WY₆O₁₂ (space group R3̄) by PBEsol (remark: without LO-TO splitting) -> ω_max(Γ) 782 cm-1
GeSiC2 (space group P-6m2), +1% uniaxial strain along [1-100] by r2SCAN+rVV10 -> theoretical E_gap 1.73 eV
ZnNi5V4O16 (space group C2/m) by MACE-MPA-0 (machine-learned potential) -> mean atomic volume 11.3 A^3/atom
AlCuRu (space group P3̄m1) by SevenNet-0 (machine-learned potential) -> E_f -0.28 eV per atom
YFClI (space group R3m) by HSE06+D3(BJ) -> mean atomic volume 23.6 A^3/atom
PdInO2 (space group R-3m) by PBEsol -> θ_D^el 335.4 K
AlYZn4 (space group P6/mmm) by HSE06 -> E_f -0.28 eV per atom
In₃Sc₂YTe₆ (space group C2/m) by PBEsol -> bulk modulus B 36 GPa
AlZr₆C (space group R3̄) by HSE06 (remark: without LO-TO splitting) -> ω_max(Γ) 576 cm-1
CrNb₅ (space group P4/mmm) by r2SCAN+rVV10 -> electronic density of states near the Fermi level (within about 0.2 eV) 1.253 states/eV per atom
Zr₃MgN₄ (space group I4/mmm) by MACE-MPA-0 (machine-learned potential) (remark: without LO-TO splitting) -> ω_max(Γ) 450 cm-1
CrTiAg₂S₄ (space group P2/m), on the lattice of Na2TiCrS4 by r2SCAN -> electronic density of states near the Fermi level (within about 0.2 eV) 0.379 states/eV per atom, spin polarization around the Fermi energy 99.99 %, maximum local spin moment 3.114 μ_B